Computed values

Within PBE0-D3(BJ)//ωB97X-D3(BJ), the gas-phase ion-pair formation e⁻ + MnCp(CO)(NCMe) → Mn(CO)(NCMe)⁺ (rearranged) + Cp⁻ + e⁻ (NCMe: acetonitrile) (remark: not checked against measurements; a ground state's spin is unsure) is found to have a 0 K thermochemical limit for the reaction of 6.63 eV.
Within r2SCAN, interstitial H near the interface of amorphous La2O3 on amorphous SiO2 (5.5 Å into the amorphous La2O3 from interface 1, bonded to 1 La + 1 O at charge +2, bonded to 4 La at charge -1) (remark: one site in one model; one charge is only metastable; the glass itself may hold the carrier; includes a wider rearrangement of the stack; not converged with the cell's size; its depth differs with its charge; the same calculation in HSE06 missed its lab check) is found to have a Fermi level above the amorphous La2O3 VBM at which charge states +2 and +1 have equal formation energy of -0.31 eV.
N(O)–P(Si) in zircon (ZrSiO4) (minimum-energy configuration at every charge state) was studied in HSE06 (remark: the supercell may bias an open shell's anisotropy; not checked against measurements), where its min eig(P_ij), elastic dipole tensor, q = +1, E_F − E_VBM = 0 (positive for expansion) equals -2.2 eV, its second-largest principal value of the elastic dipole tensor P_ij at q = +1 with the Fermi level at the valence band edge (positive sign for expansion) equals 0.0 eV and its largest principal value of the elastic dipole tensor in charge state +1 with the Fermi level at the VBM (positive for lattice expansion) equals 3.3 eV.
Within r2SCAN, an O atom (bonded to 3 Zn; 3.08 Å from the defect) at an O vacancy (charge +2; the missing O was bonded to 1 Ga and 3 Zn; nearest metals Zn at 2.5 Å, Zn at 2.7 Å, Zn at 2.8 Å, Zn at 2.9 Å and Ga at 3.0 Å) in amorphous Ga-Zn oxide (Ga:Zn = 1:2) (remark: not checked against measurements; a learned potential made the glass; includes a lasting rearrangement of the glass; without the cell's charged background, about 0.2 eV higher per unit of positive charge; with the core hole its sign may differ) is found to have an initial-state O 1s core-level binding energy shift relative to the O average in the defect-free film of -0.96 eV and an initial-state O 1s core-level binding energy shift relative to the same atom in the defect-free structure of -0.23 eV.
The reaction Ni(tfac)2* + 2 H* (on O) → Ni vacancy holding 2 H + Ni(tfac)2(g) (tfac = trifluoroacetylacetonate) at a top Ni atom (originally bonded to 5 O) on clean NiO(100) surface (1.38 nm² surface cell) was studied in ωB97M-V//r²SCAN+rVV10 (remark: not checked against measurements; another spin state is close in energy; crowded by its periodic images), where its E_des of the etch product equals 3.42 eV.
the ReCl4 + CH3Cl abstraction channel of the gas-phase ReCl5 + CH3 reaction was studied in transition-state theory with Eckart tunneling on PBE0-D3(BJ)//ωB97X-D3(BJ) (remark: not checked against measurements; strong spin-orbit coupling is left out), where its log10(k_∞/cm³ molecule⁻¹ s⁻¹) at 100 °C equals -11.5, its log10(k_∞/cm³ molecule⁻¹ s⁻¹) at 200 °C equals -11.5, its log10(k_∞/cm³ molecule⁻¹ s⁻¹) at 300 °C equals -11.6 and its log10(k_∞/cm³ molecule⁻¹ s⁻¹) at 400 °C equals -11.6.
Within r2SCAN, Tb-doped tetragonal (P42/nmc) ZrO2 with Tb on 12.5% of cation sites and compensating vacancies on 3.12% of O sites (zero stress, one Zr28Tb4O62 special quasirandom structure (SQS)) (remark: not checked against measurements; 4f levels left out) is found to have a calculated band-gap energy (counting any defect levels) of 4.42 eV.
Within PBEsol on r²SCAN geometries, Ta migration by the vacancy mechanism in MoP (P-6m2) (on Mo's site, paired with a vacancy of Mo) (remark: not checked against measurements; a structure wasn't relaxed in its final electronic state; activation energies built on it missed their lab check) is found to have an in-plane migration barrier, (001) plane of 4.25 eV, an upper bound on the 3D migration barrier of 6.02 eV and a highest transition-state energy among the impurity hops, referenced to the ground-state impurity–vacancy complex of 4.22 eV.
Within r²SCAN ΔSCF, Te(As)–Zn(Ga) in CuAu-I ordered GaInAs2 (No. 115) (In and Ga in alternate (001) planes (the real alloy is mostly random), charge 0, atom: In with 3 As at 2.60 to 2.61 Å and 1 Te at 2.83 Å, 2.8 Å from the defect) (remark: such values missed their lab check, which had only other elements; one k-point can split like atoms by about 0.3 eV) is found to have a ΔBE(In 3d) vs. defect-free bulk of 0.20 eV, an initial-state In 3d binding-energy shift with respect to the pristine crystal of 0.20 eV and a final-state contribution to the In 3d core-level shift relative to the perfect crystal of 0.00 eV.
An ordered monolayer of the amine C10H6F17N (R-NH2 → RNH2*, R = 1H,1H,2H,2H-perfluorodecyl) on bare tetragonal SrTiO3(001), SrO-ended (2.2 molecules per nm², 2 per cell) was studied in rev-vdW-DF2 (remark: not checked against measurements), where its SAM formation energy per molecule vs the unfunctionalized surface and gas-phase precursor (negative if exothermic) equals -1.37 eV and its monolayer formation energy per unit area from the uncoated surface and the gas (negative if favourable) equals -3.0 eV/nm².
RuTiP (No. 189) was studied in RPBE (remark: not checked against measurements; the phonons aren't converged; the lattice has imaginary phonons at 295 K in one or more functionals), where its e-ph coupling constant equals 4.37, its transport electron-phonon coupling constant λ_tr along a equals 3.86, its λ_tr,c equals 4.24 and its logarithmically averaged phonon energy ħω_log equals 8.23 meV.
an excess Co atom in non-crystalline Ta2O5 (E_F = E_g/2 above the VBM) was studied in PBEsol on r²SCAN geometries (remark: not checked against measurements; a learned potential made the glass), where its charge state with the lowest formation energy equals 2 e.
B3-type AlN with cation-site occupancies of 12.5% Sr and 12.5% Zr (zero stress, one Al36Sr6Zr6N48 special quasirandom structure (SQS)) was studied in LDA (remark: not checked against measurements), where its unit-cell edge length a equals 4.547 Å.
Within PBEsol, interstitial B in zinc-blende GaP (F-43m) (in the lowest form on its migration path) (remark: a rival form or path lies close; not checked against measurements) is found to have a trace of the relaxation volume tensor for q = -1, E_F at the VBM of 8.3 Å^3 and a relaxation volume ΔV_rel of the -1 charge state, Fermi energy at the conduction band edge of 11.7 Å^3.
Within B3LYP-D4/C-PCM, the second transition state in the aqueous oxidation of the Si-Si bond of SiH(OSiH3)2-SiH3 (a cluster model of silicon's native oxide) by H2O2 with NH3 (3 further explicit waters, etchant at 1 mol/L, its parts already together, multistep oxidation; at this point: Si-O forms, Si-Si breaks, O-O breaks and H transfer) is found to have a Si-Si bond distance (bond to the leaving group) of 2.443 Å and an absolute value of the imaginary frequency of 461 1/cm.
Within rev-vdW-DF2, the band of the antisymmetric Ga-C stretch of CH3 bonded to Ga (one mode per cell) at the reacting site after the step GaMe3 → GaMe2* + Me* on clean Ir(111) (cell area 1.0 nm²) (remark: the product may have lower forms) is found to have an average bond length for the stretching mode of 2.004 Å.